Computed values

[PET-OMAD-S (machine-learned potential)] Ga₂AlNP₂ [I-4m2, tetragonal], biaxial ε∥ = -1.2%, (001) plane: E_strained − E_unstrained = 2.040 meV atom⁻¹, mean in-plane stress σ∥ (positive = tensile) = -1.683 GPa
[PBEsol] TiNi₂ [Cmcm, orthorhombic], +2% [010] uniaxial strain: E_strained − E_unstrained = 2.369 meV atom⁻¹, axial stress under uniaxial loading (tensile positive) = 3.308 GPa
[LDA] Ga₃AlAs₂Sb₂ [R3m, rhombohedral], -1% [1-100] uniaxial strain: E_strained − E_unstrained = 0.573 meV atom⁻¹, axial stress under uniaxial loading (tensile positive) = -0.795 GPa
[r2SCAN] ZnSiN₂ (zinc silicon nitride) [R3m, rhombohedral], strained +2.25% in shear between [1-100] and [0001]: E_strained − E_unstrained = 1.347 meV atom⁻¹, shear component of the stress tensor = 1.777 GPa
[LAK] MnPd₂Pb [Fm-3m, cubic], biaxial ε∥ = +2.4%, (001) plane (remark: doubtful): E_strained − E_unstrained = 1.242 meV atom⁻¹
[SevenNet-0 (machine-learned potential)] InAl₃P₂Sb₂ [Cm, monoclinic], biaxially strained by +2% in the (001) plane, cell otherwise fixed: E_strained − E_unstrained = 8.217 meV atom⁻¹, mean in-plane stress σ∥ (positive = tensile) = 2.393 GPa
[r2SCAN] tetragonal calcium wolframate, uniaxially strained by +3% along [001], zero transverse strain: E_strained − E_unstrained = 4.546 meV atom⁻¹, axial stress under uniaxial loading (tensile positive) = 3.586 GPa
[MACE-MPA-0 (machine-learned potential)] Ba₂IrZnN [P4/mmm, tetragonal], +1% [110] uniaxial strain: E_strained − E_unstrained = 0.148 meV atom⁻¹, axial stress under uniaxial loading (tensile positive) = 0.179 GPa